crystal & symmetry & method & result \\
\hline
Au2Al2SSe3 & C2 & PET-OMAD-S (machine-learned potential) & Hill-averaged shear modulus G$_H$ 17.13 GPa; polycrystalline Young's modulus (Hill) 44.78 GPa; Poisson's ratio (Voigt–Reuss–Hill average) 0.307; longitudinal wave velocity of the polycrystalline aggregate 3.039 km s⁻¹; aggregate shear-wave velocity V$_S$ 1.603 km s⁻¹; Debye temperature Θ$_D$ from the average sound velocity 189.5 K \\
CsRb$_2$Au$_3$As$_2$ & No. 166 & PET-OMAD-S+D3(BJ) (machine-learned potential) & Hill-averaged shear modulus G$_H$ 10.44 GPa; polycrystalline Young's modulus (Hill) 27.98 GPa; C11 44.30 GPa; C12 15.87 GPa; C13 21.92 GPa; C33 59.54 GPa \\
MgHgPb$_2$P$_4$ & No. 82 & PET-OMAD-S (machine-learned potential) & Hill-averaged shear modulus G$_H$ 20.91 GPa; polycrystalline Young's modulus (Hill) 55.55 GPa; C11 69.75 GPa; C12 45.86 GPa; C13 45.30 GPa; C33 73.14 GPa \\
CaLuRh2 & P4/mmm & PET-OMat-S (machine-learned potential) & Hill-averaged shear modulus G$_H$ 39.13 GPa; polycrystalline Young's modulus (Hill) 101.5 GPa; C11 153.6 GPa; C12 54.84 GPa; C13 46.70 GPa; C33 145.9 GPa \\